DFT results

r2SCAN+rVV10 run on amorphous phase of GeSe, reaction Ge-Se + NH3 → Ge-NH2 + H-Se of one molecule with one Ge-Se bond, at one 2.43 Å bond picked for a low transition state, with the attacked Ge bonded to 2 Se and 2 Ge, and the leaving Se to 2 Ge at an angle of 94° to the bond, with the molecule beside it, before it reacts (remark: a learned potential made the glass) finished: Bader charge of the attacked Ge = 0.51 e, Bader charge of the leaving Se = -0.54 e, Bader charge of the molecule's N = -1.24 e, Bader charge of the transferred H = 0.42 e